Calculated properties

compound & symmetry & system & theory & result \\
\hline
RbMgAgTe2 & I-4m2 & +1% uniaxial strain along [001], other dimensions held & DD-r2SCANH & calculated smallest direct gap 2.980 eV \\
Sc$_3$NiCu$_2$ & P4/mmm & at the lattice parameters of Sc$_3$NiZn$_2$ & optB88-vdW & density of states within about 0.2 eV of the Fermi level 0.807 states/eV per atom \\